Computed values

We ran r2SCAN+rVV10 on the InTeS2 (01-15) surface in No. 166 and found that its WF is 5.10 eV.

When the P8Te3 (01-18) surface in No. 166 is calculated with r2SCAN+D4, the WF is 4.69 eV.